[HSE06] β-gallium sesquioxide (space group C2/m), H–C complex (H_i–C_O), O site surrounded by 3 Ga atoms averaging 1.91 Å away, m_tot(q = 0) = 1 μB, m_tot(q = -1) = 0 μB (remark: one charge is never the lowest (negative U); the host also self-traps holes; such energies were too low in their lab check): vertical emission energy for recombination of a valence band hole with the defect in charge state -1 = 1.37 eV, optical ionization energy (vertical) for hole detrapping from charge 0 = 3.60 eV
[r2SCAN] baddeleyite-type hafnium(IV) oxide, H–vacancy complex (H_i–Vac_O), O site surrounded by 3 Hf atoms averaging 2.08 Å away, m_tot(q = +3) = 0 μB, m_tot(q = +2) = 1 μB (remark: one charge is never the lowest (negative U); the pair isn't bound at some charges; such energies were too low in their lab check): vertical photoluminescence energy for electron capture at charge +3 = 0.67 eV, vertical excitation energy from the defect level to the CBM, initial charge state +2 = 3.05 eV
[HSE06] diamond cubic elemental silicon (space group Fd-3m), Tc on a lattice site (Tc_Si), overall spin moment 2 μB when the defect charge is +1, 1 μB when it is 0 (remark: such energies were too low in their lab check): vertical photoluminescence energy for electron capture at charge +1 = 1.03 eV, optical ionization energy (vertical) for hole detrapping from charge +1 = 0.11 eV
[HISS] sapphire (aluminum(III) oxide), interstitial Mo atom (Mo_i), overall spin moment 2 μB when the defect charge is +2, 1 μB when it is +1 (remark: such values missed their lab check): vertical photoluminescence energy for electron capture at charge +2 = 2.43 eV, vertical excitation energy from the defect level to the CBM, initial charge state +1 = 4.77 eV, vertical emission energy for recombination of a valence band hole with the defect in charge state +1 = 4.67 eV, optical ionization energy (vertical) for hole detrapping from charge +2 = 7.02 eV
[HISS] anatase titanium(IV) oxide (space group I41/amd), Ni substituting for Ti (Ni_Ti), overall spin moment 1 μB when the defect charge is -1, 2 μB when it is -2 (remark: a lower electronic state was found; the host also self-traps holes; such values missed their lab check): vertical emission energy for recombination of a valence band hole with the defect in charge state -2 = 0.47 eV, optical ionization energy (vertical) for hole detrapping from charge -1 = 3.22 eV
[HSE06] 4H-carborundum (space group P63mc), vacancy–P complex (Vac_Si–P_Si), h and k Si sites, moment 3 μB for q = 0 and 2 μB for q = -1, metastable structure for q = 0 (remark: such energies were too low in their lab check): vertical photoluminescence energy for electron capture at charge 0 = 1.17 eV, vertical excitation energy from the defect level to the CBM, initial charge state -1 = 1.74 eV, vertical emission energy for recombination of a valence band hole with the defect in charge state -1 = 1.40 eV, optical ionization energy (vertical) for hole detrapping from charge 0 = 1.97 eV
[DD-r²SCAN] wurtzite GaN (space group P63mc), Fe on Ga's site next to In on Ga's site, net spin 4 μB at charge +1 and 5 μB at charge 0 (remark: such values missed their lab check): vertical photoluminescence energy for electron capture at charge +1 = 3.09 eV, optical ionization energy (vertical) for hole detrapping from charge +1 = 0.60 eV